Computed values

Within HSE06 on r2SCAN geometries, boron-doped silicon (Fd-3m) with a substitutional dopant concentration of 7.7×10²⁰ cm⁻³ (1.56 at.%) (periodic charge-neutral doping, pristine r2SCAN lattice constants, SOC not included) (remark: not checked against measurements) is found to have a shift of the valence band maximum on doping, referenced to the host atomic cores of 0.108 eV, a Bloch character retained by the valence band edge of 99 %, a boron character of the valence band edge of 2.2 %, a change in CBM energy due to doping, with the host atom cores as reference of 0.069 eV, a conduction-band-edge spectral weight after doping of 100 % and a boron character of the conduction band edge of 0.6 %.

Within TASK on r2SCAN geometries, bismuth-doped germanium (Fd-3m) with a substitutional dopant concentration of 8.1×10²⁰ cm⁻³ (1.85 at.%) (periodically doped with neutral impurities, r2SCAN cell parameters from before doping, excluding SOC, CB edge read at the L point) (remark: not checked against measurements) is found to have a shift of the valence band maximum on doping, referenced to the host atomic cores of -0.037 eV, a Bloch character retained by the valence band edge of 99 %, a bismuth character of the valence band edge of 3.0 %, a change in CBM energy due to doping, with the host atom cores as reference of -0.102 eV, a conduction-band-edge spectral weight after doping of 95 % and a bismuth character of the conduction band edge of 4.0 %.

Within LAK on r2SCAN geometries, InAs (F-43m) with Mg replacing 3.12% of the In atoms (5.6×10²⁰ cm⁻³) (neutral dopants in a periodic supercell, lattice constants fixed at the undoped r2SCAN+rVV10 values, without SOC) (remark: not checked against measurements) is found to have a shift of the valence band maximum on doping, referenced to the host atomic cores of 0.031 eV, a Bloch character retained by the valence band edge of 99 %, a magnesium character of the valence band edge of 0.2 %, a change in CBM energy due to doping, with the host atom cores as reference of 0.093 eV, a conduction-band-edge spectral weight after doping of 98 % and a magnesium character of the conduction band edge of 0.4 %.

SiGe (F-43m) with N replacing 3.12% of the Si atoms (7.3×10²⁰ cm⁻³) (ordered alloy, periodically repeated neutral dopants, lattice constants fixed at the undoped r2SCAN values, no SOC) was studied in r²SCAN (remark: not checked against measurements), where its shift of the valence band maximum on doping, referenced to the host atomic cores equals -0.054 eV, its Bloch character retained by the valence band edge equals 94 %, its nitrogen character of the valence band edge equals 1.9 %, its change in CBM energy due to doping, with the host atom cores as reference equals 0.036 eV, its conduction-band-edge spectral weight after doping equals 63 % and its nitrogen character of the conduction band edge equals 2.8 %.

Ti-substituted ZnO (P63mc, Zn-site dopant fraction 2.08%, dopant density 8.8×10²⁰ cm⁻³) (periodic charge-neutral doping, pristine r2SCAN lattice constants, SOC not included) was studied in LAK on r2SCAN geometries (remark: not checked against measurements), where its shift of the valence band maximum on doping, referenced to the host atomic cores equals -0.016 eV, its Bloch character retained by the valence band edge equals 85 %, its titanium character of the valence band edge equals 0.1 %, its change in CBM energy due to doping, with the host atom cores as reference equals -0.012 eV, its conduction-band-edge spectral weight after doping equals 99 % and its titanium character of the conduction band edge equals 0.6 %.

Within LAK on r2SCAN+rVV10 geometries, 2H-WSe2 (P63/mmc) with P on 1.56% of the Se sites (5.0×10²⁰ cm⁻³) (bulk layered crystal, periodic array of neutral dopants, at the undoped r2SCAN+rVV10 lattice, no spin-orbit coupling) (remark: not checked against measurements) is found to have a shift of the valence band maximum on doping, referenced to the host atomic cores of 0.088 eV, a Bloch character retained by the valence band edge of 93 %, a phosphorus character of the valence band edge of 3.3 %, a change in CBM energy due to doping, with the host atom cores as reference of 0.025 eV, a conduction-band-edge spectral weight after doping of 99 % and a phosphorus character of the conduction band edge of 0.2 %.

InP (F-43m) with O on 6.25% of the P sites (1.2×10²¹ cm⁻³) (periodic array of neutral dopants, at the undoped r2SCAN+rVV10 lattice, no spin-orbit coupling) was studied in TASK on r2SCAN geometries (remark: not checked against measurements; its carriers are neither clearly free nor bound), where its shift of the valence band maximum on doping, referenced to the host atomic cores equals -0.129 eV, its Bloch character retained by the valence band edge equals 88 % and its oxygen character of the valence band edge equals 1.7 %.

Within HSE06 on r2SCAN geometries, SnO2 (P42/mnm) with Bi on 6.25% of the Sn sites (1.7×10²¹ cm⁻³) (periodic array of neutral dopants, at the undoped r2SCAN lattice, no spin-orbit coupling) (remark: not checked against measurements) is found to have a shift of the valence band maximum on doping, referenced to the host atomic cores of -0.028 eV, a Bloch character retained by the valence band edge of 99 %, a bismuth character of the valence band edge of 0.0 % and an energy of the minority-spin valence band edge relative to the majority-spin edge of 0.028 eV.

β-Ga2O3 (C2/m) with Sb on 2.5% of the Ga sites (9.5×10²⁰ cm⁻³) (periodic array of neutral dopants, site beside 6 O, at the undoped r2SCAN lattice, site symmetry m, no spin-orbit coupling) was studied in TASK on r2SCAN geometries (remark: not checked against measurements), where its shift of the valence band maximum on doping, referenced to the host atomic cores equals -0.013 eV, its Bloch character retained by the valence band edge equals 97 % and its antimony character of the valence band edge equals 0.1 %.

Zr-substituted SnO₂ (P42/mnm, Sn-site dopant fraction x = 4.17%, N_Zr = 1.1×10²¹ cm⁻³) (periodic charge-neutral doping, pristine r2SCAN lattice constants, SOC not included) was studied in LAK on r2SCAN geometries (remark: not checked against measurements), where its shift of the valence band maximum on doping, referenced to the host atomic cores equals -0.003 eV, its Bloch character retained by the valence band edge equals 100 %, its zirconium character of the valence band edge equals 0.0 %, its change in CBM energy due to doping, with the host atom cores as reference equals 0.178 eV, its conduction-band-edge spectral weight after doping equals 94 % and its zirconium character of the conduction band edge equals 0.6 %.

β-Ga2O3 (C2/m) with F on 5.56% of the O sites (3.2×10²¹ cm⁻³) (periodic array of neutral dopants, site beside 3 Ga (1 of them tetrahedral), at the undoped r2SCAN lattice, site symmetry m, no spin-orbit coupling) was studied in HSE06 on r2SCAN geometries (remark: not checked against measurements; another form is close in energy, and other methods may prefer it), where its shift of the valence band maximum on doping, referenced to the host atomic cores equals -0.109 eV, its Bloch character retained by the valence band edge equals 87 %, its fluorine character of the valence band edge equals 0.4 %, its change in CBM energy due to doping, with the host atom cores as reference equals -0.523 eV, its conduction-band-edge spectral weight after doping equals 97 % and its fluorine character of the conduction band edge equals 1.7 %.

InP (F-43m) with Se on 6.25% of the P sites (1.2×10²¹ cm⁻³) (periodic array of neutral dopants, at the undoped r2SCAN+rVV10 lattice, no spin-orbit coupling) was studied in LAK on r2SCAN geometries (remark: not checked against measurements), where its shift of the valence band maximum on doping, referenced to the host atomic cores equals -0.109 eV, its Bloch character retained by the valence band edge equals 98 %, its selenium character of the valence band edge equals 3.0 %, its change in CBM energy due to doping, with the host atom cores as reference equals -0.148 eV, its conduction-band-edge spectral weight after doping equals 98 % and its selenium character of the conduction band edge equals 3.0 %.